Calculated properties

HSE predicts that the Ga-Ti pair (GaMg–TiMg) in magnesium oxide (MgO) (charge -1, spin 1, about C2v symmetry, nucleus: Mg with 6 O at 2.10 to 2.15 Å, 2.87 Å from the atom with the most spin, mean of 4 alike) (remark: the isotropic part lacks core polarization) has an isotropic hyperfine constant a(²⁵Mg) of 0.44 MHz and an anisotropic ²⁵Mg hyperfine coupling constant b (A∥ = a + 2b) of -0.25 MHz.